Simulation summary

| compound | system | theory | remark | result |
|---|---|---|---|---|
| amorphous In-Ga oxide (In:Ga = 1:5) | Ga atom (bonded to 4 O at 1.78 to 1.88 Å), defect-free, quenched sample 6 | r2SCAN | such values missed their lab check; a learned potential made the glass | ⁷¹Ga quadrupole coupling constant (C_Q) -16.0 MHz; asymmetry parameter η of the electric field gradient tensor 0.46 |
| gallium zinc oxide (amorphous, 5 Ga per 1 Zn) | Ga atom (bonded to 6 O; to 5 O without the defect; 2.61 Å from the defect) at interstitial H (charge -1; as a hydroxyl; nearest metals Zn at 2.2 Å, Ga at 2.6 Å, Ga at 2.7 Å, Ga at 2.8 Å and Ga at 2.9 Å) | LAK on r2SCAN geometries | such values missed their lab check; a learned potential made the glass; metals trap two of the electrons; includes a lasting rearrangement of the glass | ⁷¹Ga quadrupole coupling constant (C_Q) -23.4 MHz |